First-principles data

crystal; space group; case; functional; remark; result
Ag2Ta4O11; R-3c; Cl(O) defect, Wyckoff position 36f (0.03, 0.28, 0.53); r²SCAN with HSE06 band edges; further charges may be stable; "number of singly occupied orbitals in the +1 charge state 0.00; number of singly occupied orbitals in the 0 charge state 1"
Li4Ca2MgSi2N6; C2/m; Cr(Mg) defect; HSE; further charges may be stable; "trap level Et − Ev (3+/+) 0.14 eV; trap depth Ec − Et (3+/+) 4.45 eV; trap level Et − Ev (+/0) 1.16 eV; trap depth Ec − Et (+/0) 3.43 eV; trap level Et − Ev (0/-) 4.58 eV; trap depth Ec − Et (0/-) 0.01 eV"
Ca2InGaN2; P4mm; (110) surface, ending in Ca2InGaN2 over Ca2InGaN2; r²SCAN; -; surface formation energy 0.57 J m-2
brownmillerite-type Sr2In2O5; -; Li(Sr) defect, optimal growth conditions for forming the defect; r²SCAN with HSE06 band edges; further charges may be stable; formation energy with the Fermi level at midgap 1.13 eV
Eu2Mn5Al12; R-3m; Cu in dilute solid solution; r²SCAN; it replaces Mn; "enthalpy of dissolution per solute atom at saturation 0.24 eV; ΔV on adding the solute -2.2 Å³ per solute atom"
LuFe2Si2; I4/mmm; (001) slab, Si termination above 2 Fe and, on the other side, Lu termination above Si; r²SCAN; -; "averaged surface energy E_surf 2.08 J m-2; average isotropic surface stress (positive = tensile) 0.4 N/m"
Ca3Ge2As4; P2_1/c; v(Ge) defect, 4e site at (0.21, 0.63, 0.03), most favorable growth conditions for the defect; r²SCAN with HSE06 band edges; further charges may be stable; formation energy with the Fermi level at midgap 1.43 eV
Ca2Pd2Al; C2/c; (100) slab, Ca termination above Pd; r²SCAN; -; work function 3.10 eV
SrGeO3 (strontium germanate); Pm-3m; (100) slab, a half layer of SrO termination above GeO2, from the bulk band edges; r²SCAN; -; E_vac − E_CBM 4.25 eV
InGaO3; R-3; Si(Ga) defect, optimal growth conditions for forming the defect; r²SCAN with HSE06 band edges; -; formation energy with the Fermi level at midgap -0.61 eV
CuPt-ordered In2AsP; R3m; C on As's site, in the growth that favours it most; r²SCAN+rVV10 with HSE06 band edges; -; formation energy with the Fermi level at midgap 2.47 eV
CuGeO3 (copper germanate); R-3; -; r²SCAN; -; net spin moment 0.00 Bohr magnetons per atom